Simulation summary

BiTaS4 (Cm), sheet, 2 layers; PBE+D3(BJ) (remark: doubtful: the cells may differ in a second way, such as a distortion that only some of them made, so their differences needn't come from the stated change); work function φ 6.18 eV
Ge₂Sb₂S₅ (P-3m1), free-standing 2D crystal, 1 ML; DFT (LDA); CBM depth below vacuum 5.00 eV